DFT results

- AgAl (R3̄m), +0.8% axial strain in the [0001] direction: EAM (force field) (remark: doubtful: it relaxed to a cell whose proportions differ from the given one's by over 8%) volume 16.7 Å3/atom
- PbGeTi₂O₆ (I4mm), under biaxial strain of -1% in the (001) plane: DFT (PBE) (remark: doubtful) electron band mass 1.29 mₑ
- breithauptite (NiSb) (P63/mmc): DFT (PBEsol) ρ 8.902 g/cm^3, mean nearest-neighbor separation 2.563 Å, lattice parameter a 3.916 Å, c-axis lattice parameter 5.070 Å, average distance from the Ni site to its 8 nearest neighbors 2.578 Å; vs experiment: density 8.23 g/cm³ (hexagonal), a = 3.948, c = 5.15 Å (NiAs type)
- HfTiO₄ (P4̄2₁m), -0.5% axial strain in the [100] direction: DFT (r2SCAN) (remark: doubtful) electron band mass 3.57 mₑ
- CaPbHf₂O₆ (P4/mmm): DFT (PBE) hole effective mass (harmonic mean over directions) 0.513 mₑ
- Li2TiWO6 (R3): DFT (PBE) (remark: doubtful) electron band mass 2.78 mₑ
- In₃GaO₆ (R3): SevenNet-l3i5+D3(BJ) (machine-learned potential) volume 12.2 Å3/atom
- In₂GaAlSb₄ (P4̄m2): hybrid DFT (HSE06) theoretical minimum direct band gap 0.376 eV
- MgZnO2 (P3m1): DFT (PBE) energy difference ΔE with respect to the Pmc21 phase 2.29 meV/atom
- InB₂AlP₄ (Amm2), +1% axial strain in the [001] direction: DFT (PBEsol) longest B bond length in the first coordination shell 2.085 Å, mean lateral strain ε_lat -0.302 %
- MgIrP₂ (R3m), at 2 gigapascals: DFT (PBE) volume 20.5 Å3/atom
- HfPtS₄ (P2/m), under biaxial strain of +0.8% in the (001) plane: DFT (PBEsol) hole effective mass (harmonic mean over directions) 0.554 mₑ